1. aragonite-type LaBO<sub>3</sub>(0 0 1) surface, O-terminated, with La beneath, from the bulk band edges: r²SCAN conduction band minimum below the vacuum level 0.1 eV
2. CdIn<sub>2</sub>GeAs<sub>4</sub>(1 0 1) surface (I-42m, No. 121), terminated by half a plane of Cd, with As beneath, from the bulk band edges: HSE06 VBM depth below vacuum 5.0 eV
3. ZnIn4P4S (R3m), (01-120) surface, ending in ZnIn4P4S over ZnIn4P4S, from the bulk band edges: HSE06 conduction band minimum below the vacuum level 4.0 eV
4. Zr3Pt4 (R-3), (10-11) surface, ending in Pt over Zr, Zr, Pt and Pt and, on the other side, ending in Pt over Zr2Pt: r²SCAN avg. surface energy γ<sub>s</sub> 1.88 J m-2, azimuthally averaged mean surface stress (tensile > 0) 1.7 N/m
5. Re6Se7I4 (R3c): r2SCAN+rVV10 ΔE<sub>f</sub> -0.4 eV atom⁻¹
6. zinc-blende GaAs (F-43m, No. 216), Si hopping between interstitial positions, q = 0: r²SCAN energy barrier for three-dimensional migration 0.75 eV
7. LaY<sub>2</sub>Ni<sub>4</sub>Zn<sub>2</sub>(2 0 -1) surface (C2/m, No. 12), terminated by half a plane of La, with Y beneath: r²SCAN direction-averaged surface stress (tensile positive) 1.4 N/m
8. Ba3P4 (Fdd2), (010) surface, ending in BaP over BaP2, from the bulk band edges: HSE06 conduction band minimum below the vacuum level 2.2 eV
9. HgZn<sub>3</sub>Te<sub>4</sub> (Pmn2<sub>1</sub>, No. 31), vanadium replacing Zn, 2a site at (0, 0.83, 0.5): r2SCAN+rVV10 with HSE06 band edges (remark: further charges may be stable) no. of unpaired electrons for defect charge +1 2, no. of unpaired electrons for defect charge 0 3
10. ZnInPS (R3m, No. 160), antisite P on the S sublattice, at the defect's most favorable μ limit: r2SCAN with HSE06 band edges formation energy at the VBM for charge state +1 1.13 eV, formation energy at the VBM for charge state 0 0.71 eV, formation energy at the VBM for charge state -1 0.76 eV
11. CuInTeS(1 1 -1) surface (Cc, No. 9), Te-terminated, with In beneath, from the bulk band edges: r2SCAN+rVV10 conduction band minimum below the vacuum level 4.5 eV
12. beta-Ga<sub>2</sub>O<sub>3</sub>, O vacancy neighboring an interstitial H atom: PBE0 (remark: the atom fills the vacancy) trap level E<sub>t</sub> − E<sub>v</sub> (+/3+) 2.64 eV